First-principles data

Task: estimate the HSE result for 2H-CuAlO$_{2}$ (under +4.5% shear between [1$\bar{1}$00] and [0001]).
Answer: theoretical energy band gap 3.47 eV